DFT results

When a (11-20) film of RbCrVCl6 (about 9 Å thick) is calculated with SOGGA, the E<sub>vac</sub> − E<sub>VBM</sub> is 4.8 eV.